DFT results

Task: estimate the r2SCAN result for Hf3TiN (C2/m).
Answer: volume per atom 17.6 Å³ per atom

Task: estimate the r2SCAN result for Ag3ClF5 (C2/m).
Answer: net spin moment 0.00 μB/atom

Q: What does r2SCAN give for YRuPd₂B (P4/mmm, tetragonal)?
A: The interband ε_2 averaged over 800–2500 nm is 27.

Task: estimate the r2SCAN result for CaIr₂GaSi (P4/nmm, tetragonal).
Answer: bare intraband plasma frequency ħω_p 4.20 eV, minimum unscreened plasma energy over polarizations 3.87 eV, ħω of the lowest plasmon 18.87 eV, solar absorptance of an opaque sample 42 %, daylight transmittance of a 10 nm film 25 % and width of the photon-energy range with hyperbolic dispersion 0.00 eV

Task: estimate the r2SCAN result for Pd₂SbTe (P-6m2, hexagonal).
Answer: imaginary part of the dielectric constant due to interband transitions at 0.5 eV 81, imaginary part of the dielectric constant due to interband transitions at 0.75 eV 88, imaginary part of the dielectric constant due to interband transitions at 1 eV 43, imaginary part of the dielectric constant due to interband transitions at 1.25 eV 30, imaginary part of the dielectric constant due to interband transitions at 1.5 eV 22 and imaginary part of the dielectric constant due to interband transitions at 2 eV 14

Task: estimate the r²SCAN+rVV10 shifted to the HSE06 gap result for C₂₄H₃₄N₄O₆ (P-1, triclinic).
Answer: direct optical absorption onset E_onset at 1 μm⁻¹ 4.38 eV, calculated excess of the optical onset over the energy gap 0.01 eV, direct optical absorption onset E_onset at 10 μm⁻¹ 4.50 eV, direct absorption coefficient at 589 nm 0.00 per μm and η_max of an ideal 0.5 μm thick solar cell (direct transitions only) 0.0 %

Task: estimate the r²SCAN+U result for LiY₂CrO₆ (P2₁/c, monoclinic).
Answer: net spin moment 0.10 μB/atom

Q: What does r2SCAN give for Ti₂Ni₃Rh₃ (Pmmm, orthorhombic)?
A: The average atomic basin volume of titanium from Bader analysis is 8.9 Å³, the average atomic basin volume of nickel from Bader analysis is 12.1 Å³ and the average atomic basin volume of rhodium from Bader analysis is 16.1 Å³.